Computed values

compound	symmetry	system	functional	remark	result
H/Si(100)-(2×1) (1 ML, one H per dimer atom)	-	C atom (in C5H6F3O2; bonded to 3 H and C) of reacted trifluoroacetylacetone (enol) (turned into C5H6F3O2 (with H from the slab, on Si)), coverage 0.85 per nm²	r2SCAN ΔSCF on r2SCAN+rVV10 geometries	not checked against measurements; other products may be lower	core-level C 1s binding-energy shift (relative to C bonded to 3 H and C in gaseous Htfac) -1.75 eV; initial-state part of the C 1s shift (relative to C bonded to 3 H and C in gaseous Htfac) -0.82 eV; final-state (screening) part of the C 1s shift (relative to C bonded to 3 H and C in gaseous Htfac) -0.93 eV
dissociative electron attachment to gas-phase GaF(NH2) forming NH2⁻ and GaF	-	-	B2GP-PLYP-D3(BJ)//ωB97X-D3(BJ)	not checked against measurements	0 K thermochemical threshold energy 0.57 eV
clean Mo(110)	-	C atom (in C5H15N2Si; bonded to 3 H and Si) of reacted SiMe2(NMe2)2 (split into C5H15N2Si (on Mo) and CH3 (on Mo)), coverage 0.89 per nm²	PBEsol ΔSCF on r2SCAN+rVV10 geometries	not checked against measurements; other products may be lower	EB(C 1s) + Φ(adsorbate-free surface) − EB(C 1s, C bonded to 3 H and Si in SiMe2(NMe2)2 gas) -0.89 eV
amorphous SiO2 with 4.1 OH per nm²	-	reaction BuNH2 → C4H10N* + H* (by N-H scission, opening one of the surface's Si-O bonds; BuNH2 = butylamine), 1.45 nm² cell	r2SCAN+rVV10	not checked against measurements; one patch of a glass that a learned potential made; the slab has a lower form	ΔE, separated reactants → adsorbed products -0.61 eV
Cl/Ge(100)-(2×1) (two Cl per dimer, one on each atom)	-	recoil ejection of Cl from the surface, kick along the outward normal to the Cl atom, which has 1 Cl-Ge bond to the surface and is outermost, 1.28 nm² cell at 0 K	DFT (r2SCAN)	-	Cl–Ge internuclear separation for the bond holding it to the surface before the recoil is applied 2.16 Å; QTAIM charge of the kicked Cl atom prior to the kick -0.49 e
interstitial H at the coincidence interface of Al-terminated θ-CuAl2(001) with O-terminated α-quartz SiO2(0001)	-	one solute atom per 1.08 nm², matched at 3:5 surface cells, rotated by 15°, SiO2 strained by 3.5% and -0.4%	RPBE	the same calculation in r2SCAN missed its lab check; an idealized interface, with no sites tried inside the SiO2; the partner has distorted; the conductor would break within itself first; the fracture surfaces are metastable; the bare oxygen-rich face may have a lower form	Rice-Wang strengthening energy per solute atom (positive = strengthening, negative = embrittling), solute remaining on the CuAl2 surface 0.18 eV
polar orthorhombic (Pca21) ZrO2 with Ga on 6.25% of the cation sites and compensating vacancies on 1.56% of the O sites	-	(001) film at +2% biaxial strain, one quasi-random Zr30Ga2O63 cell	DFT (LDA)	not checked against measurements	unit-cell parameter a 5.301 Å; lattice parameter b 5.107 Å; c-axis lattice parameter 4.965 Å
amorphous mixed oxide of indium, gallium and zinc in the atomic proportions 2:1:1	-	O atom (bonded to 2 In and 1 Zn; 3.46 Å from the defect) at interstitial H (charge -1; as a hydroxyl; nearest metals Zn at 2.5 Å, Ga at 2.8 Å, In at 2.8 Å, In at 3.0 Å and In at 3.0 Å)	HSE06 on r2SCAN geometries	such values missed their lab check; a learned potential made the glass; it may ionize in a larger cell; metals trap two of the electrons, and in HSE06 such forms are almost never as stable as charge +1; the sign means little, as η is near 1	C_Q (e²qQ/h) of ¹⁷O 4.96 MHz
amorphous Si3N4 with 4.3×10¹⁴ cm⁻² NH2 and 4.3×10¹⁴ cm⁻² NH	-	reaction [C5H7O2]* + MoOF4 → F* + [C5H7O2]MoOF3 at a full inhibitor layer of acetylacetone (enol) (bound by Hacac + NH2* → C5H7O2* + NH3; 3.4 per nm²), less one molecule per cell,, 1.16 nm² cell, gas at 10 Pa	transition-state theory on optB88-vdW//r2SCAN+rVV10	not checked against measurements; an unconfirmed saddle; its edge-sharing tetrahedra may be unusually reactive; one patch of a glass that a learned potential made; the slab has a lower form; with estimated vibrations	base-10 logarithm of the per-site net rate in s⁻¹ at 250 °C, assuming no competing reactions -10.8; base-10 logarithm of the per-site net rate in s⁻¹ at 400 °C, assuming no competing reactions -8.5; base-10 logarithm of the per-site net rate in s⁻¹ at 550 °C, assuming no competing reactions -7.0
SiC	P63mc	PKA on the C sublattice, 4H polytype, on one of the polytype's inequivalent sites, bonded to 4 Si, 192-atom cell at 0 K, kicked about 3° off the line of one of its bonds, towards that neighbour, 3° from pointing at a bonded neighbour, 68° from the c axis, on a line that passes 0.1 Å from the Si atom 1.9 Å ahead	r2SCAN molecular dynamics	-	maximum displacement of the primary knock-on atom after a recoil of 35.7 eV 1.75 Å; maximum displacement of the primary knock-on atom after a recoil of 39.1 eV 1.83 Å; maximum displacement of the primary knock-on atom after a recoil of 42.8 eV 1.93 Å
magnesium- and zirconium-codoped wurtzite AlN, with 16.7% and 16.7% of cation sites occupied, respectively	-	(0001) film at +2% biaxial strain, one quasi-random Al32Mg8Zr8N48 cell	r2SCAN+rVV10	-	CN_eff(N) 3.8; d_mean(N), bond length 1.959 Å
transition state of the gas-phase reaction MoOF4 + SiH(NH2)3 → MoH(OSi(NH2)3)F4	-	singlet path; second reactant: a molecular model of a hydride on nitride; surface modeled: silicon nitride	ωB97X-D3(BJ)	another of the model's groups binds in the highest saddle, which may lie too low	magnitude of ν_imag 239 1/cm; r_Mo–N (extra reactant–reactant bond) 2.27 Å; Mayer bond order for the additional inter-reactant Mo-N bond 0.53; r_Mo–Si (extra reactant–reactant bond) 2.65 Å; Mayer bond order for the additional inter-reactant Mo-Si bond 0.32; q_Hirshfeld (first reactant fragment) -0.33 e
SiH4/freestanding 1L-MoS2 with V_S in the top S plane at a concentration of 1 per 16 sites of that plane	-	coverage 0.72 per nm², intact	r2SCAN+rVV10	-	Bader charge on the adsorbate (net, positive for electron loss) 0.00 e; adsorbate-induced shift of the vacuum level 0.00 eV
a 5-layer stack of WSe2 in AbA BcB AbA BcB CbC stacking	-	sites lettered from the bottom, anions in capitals	optB86b-vdW	not checked against measurements	vacuum-aligned VBM (upper-side vacuum) -5.071 eV; conduction band edge Ec relative to the vacuum level on the upper side -3.988 eV
calcium- and zirconium-codoped wurtzite AlN, with 8.33% and 8.33% of cation sites occupied, respectively	-	(0001) film at +2% biaxial strain, one quasi-random Al40Ca4Zr4N48 cell, single domain	r2SCAN+rVV10	this method missed its lab check	d33,eff of a clamped film along the film normal 9.16 pm/V
amorphous InGaZnO4	-	O atom (neighbours Zn at 1.88 Å (which has 4 O), Zn at 1.98 Å (3 O), Zn at 2.04 Å (4 O), In at 2.49 Å (6 O); 2.61 Å from the defect) at an O vacancy holding one H (charge +1; as H on metal; the missing O was bonded to 1 In and 3 Zn; nearest metals Zn at 1.8 Å, Zn at 2.0 Å, In at 2.2 Å, Zn at 2.6 Å and Ga at 3.3 Å)	DFT (r2SCAN)	not checked against measurements; a learned potential made the glass; without the cell's charged background, about 0.2 eV higher per unit of positive charge; with the core hole its sign may differ	initial-state ΔBE(O 1s) vs. the O mean in the defect-free film 0.14 eV; defect-induced initial-state shift in the O 1s binding energy of the same atom 0.64 eV